Task: estimate the r2SCAN result for Sr3Sn2O7 (space group Cmcm).
Answer: electronic part of the relative permittivity at the r²SCAN level 3.76

Q: What does r2SCAN give for niobium pentoxide (space group C2)?
A: The electronic part of the relative permittivity at the r²SCAN level is 6.25.